First-principles data

Compound	Space group	Functional	Result
Sr2AuH2I	P4mm, no. 99	r²SCAN	compression modulus 31 GPa
TlCu4Se3	P4/mmm, no. 123	GGA-PBEsol	twice the first moment of the Eliashberg function α²F(ω) 41 meV²; ω_log 8.4 meV
MgFeB2	Pnma, no. 62	a learned potential, at 300 K with vibrations, on a structure that the potential relaxed and DFT didn't	volume at 300 K from a machine-learned potential including vibrational effects 9.86 Å3/atom
MgIn2Si2O8	P2_1/c, no. 14	r²SCAN	E_form -2.57 eV/atom